DFT results

We ran DD-PBE0 on HSE06 geometries on the Cl_O–La_Zr complex in m-ZrO2 (charge +1, spin 1/2, on the O site with 3 Zr at a mean 2.09 Å, about C1 symmetry, nucleus: Zr with 6 O at 2.04 to 2.23 Å and 1 Cl at 2.60 Å, 4.94 Å from the atom with the most spin) (remark: this charge is never the stable one; the isotropic part is numerically unsure by about 3 MHz; the isotropic part lacks core polarization) and found that its ⁹¹Zr isotropic hyperfine coupling constant is -8.84 MHz.

We ran r2SCAN on HSE06 geometries on an Y_Hf center in ordered Hf0.5Zr0.5O2 (space group Pc, No. 7) (polar orthorhombic phase, Hf and Zr in alternate (001) planes, charge 0, spin 1/2, about C1 symmetry, nucleus: Zr with 7 O at 2.05 to 2.23 Å, 3.16 Å from the atom with the most spin) (remark: a lower, rearranged state exists; the defect's images may have set the spin's place; the isotropic part is numerically unsure by about 3 MHz; the isotropic part lacks core polarization; in a test radical the isotropic part was over 25% off the all-electron value) and found that its ⁹¹Zr isotropic hyperfine coupling constant is 3.28 MHz.